Computed values

boron nitride (BN) (P$\bar{6}$m2), isolated sheet, 1 monolayer by DFT (LDA) → cleavage energy 0.16 J/m²
hafnia (HfO$_2$) (P$\bar{3}$m1), isolated sheet, 3-layer-thick film by SevenNet-l3i5+D3(BJ) (machine-learned potential) → cleavage energy 0.38 J/m²
Mo$_2$S$_3$Se (Pm), isolated sheet, 4-layer-thick film by rVV10 → cleavage energy 0.50 J/m²
WSSe (P$\bar{3}$m1), isolated sheet, 2-layer-thick film by DFT (LDA) → cleavage energy 0.21 J/m²
PbFCl-type SrFI, isolated sheet, 1 monolayer by SevenNet-0+D3(BJ) (machine-learned potential) → cleavage energy 0.26 J/m²
TiSnSSe3 (Cm), sheet, 2 layers by optB86b-vdW → cleavage energy 0.33 J/m²
HfZrSnSe$_6$ (Cm), isolated sheet, 1 monolayer by PBE+D3(BJ) → cleavage energy 0.38 J/m²
Y$_2$GeI$_2$ (R$\bar{3}$m), isolated sheet, 1 monolayer by PBE+D3(BJ) → cleavage energy 0.26 J/m²
GeSiP$_2$ (Cm), isolated sheet, 2-layer-thick film by r²SCAN+D3(BJ)-ATM (remark: doubtful) → cleavage energy 0.42 J/m²
InGaSe$_2$ (P$\bar{3}$m1), isolated sheet, 3-layer-thick film by PET-OMat-S+D3(BJ) (machine-learned potential) → cleavage energy 0.31 J/m²
Sb2Se3 (Pnma), sheet, 1 layer by PBE+D3(BJ) → cleavage energy 0.56 J/m²
Ge$_2$PBr (Pmn2$_1$), isolated sheet, 2-layer-thick film by DFT (LDA) → cleavage energy 0.19 J/m²